* the reaction NiCp2(g) + 4 SiH3Cl(g) → NiSi2(s) + 2 CpH(g) + 2 SiCl2(g) + 5 H2(g): ωB97M-V with measured sublimation enthalpies and rev-vdW-DF2's formation energy of the solid (remark: this method missed its lab check) reaction enthalpy at 298 K 0.63 eV
* slab model of the orthorhombic Pca21 ZrO2 (100) surface (free-standing, 6 cation layers), polar axis: c, biaxial strain: -3%, adsorbates: none: r2SCAN+rVV10 (remark: not checked against measurements) surface energy σ (mean of both faces, relative to the equally strained crystal) 1.86 J m⁻², energy with respect to strain-free monoclinic bulk (P21/c) 577.5 meV per cation, E_bulk(parent crystal, same strain) − E_bulk(monoclinic P21/c, unstrained) 109.4 meV per cation, magnitude of the vacuum potential step across the slab 0.00 eV
* zincblende AlP, Ti in an interstitial position: HSE06 hybrid DFT (remark: a lower state may be missing; a charge may not be stable; a further charge may be stable; this method missed its lab check) max. stable charge state q 3 e
* bulk fcc Ir, stress-free: r2SCAN+rVV10 (remark: not checked against measurements) lattice constant a 3.847 Å